{"formula": "Ca2Cu3ZnAs4", "sg": "P-4m2", "xc": "r2SCAN meta-GGA", "states at the Fermi level [per eV per atom]": 0.12}
{"formula": "intermetallic Cr2RhIr", "sg": "Pmm2", "xc": "r2SCAN meta-GGA", "states at the Fermi level [per eV per atom]": 0.70}